First-principles data

Within GGA-PBE, CCoO₃ in R-3c, no. 167 (remark: without LO-TO splitting) is found to have a highest optical phonon frequency at Γ of 1336 cm-1.
Within BLYP, Bi2FeAlSe6 in R3 is found to have a net magnetization of 0.48 Bohr magnetons per atom.
Within GW (G0W0 from PBE), CuAu-ordered Ga₀.₅Al₀.₅N (+1.5% [110]/[001] shear strain) is found to have a theoretical band gap of 4.05 eV.
AgCuCl2 in P4/mmm was studied in SevenNet-l3i5 (machine-learned potential), where its mean atomic volume equals 19.8 A^3/atom.
Within LDA, CdSe in Fm-3m, no. 225 is found to have a mean Fermi velocity ⟨vF⟩ of 4.582 10⁵ m/s.
CoFe in Pm-3m, no. 221 was studied in WC (remark: doubtful), where its mean Fermi velocity ⟨vF⟩ equals 3.534 10⁵ m/s.
BAl3Sb4 in Pmm2 was studied in GGA-PBEsol, where its heat of formation equals 0.35 eV/atom.
Within GGA-PBE, MoN₂Ti in P-3m1, no. 164 is found to have a mean atomic volume of 9.9 A^3/atom.
Within BLYP, Hg4ZnSe5 in R3m is found to have a mean atomic volume of 31.3 A^3/atom.
Within LDA, HfV2TiSi8 in Cm (-0.5% biaxial strain in the (001) plane) is found to have a density of states within about 0.4 eV of the Fermi energy of 0.464 states/eV per atom.
AgIO₆Sr₂ in Fm-3m, no. 225 was studied in MACE-MPA-0 (machine-learned potential), where its VRH shear modulus G equals 30.46 GPa, its Hill Young's modulus EH equals 82.27 GPa, its elastic constant C11 equals 151.4 GPa, its elastic constant C12 equals 61.93 GPa, its elastic constant C44 equals 23.44 GPa and its Hill-averaged Poisson ratio equals 0.351.
Co₂Hf in Fd-3m, no. 227 (at p = 9 GPa) was studied in PET-OMAD-S (machine-learned potential), where its lowest zone-center optical phonon frequency (negative if imaginary) equals 118.7 cm-1.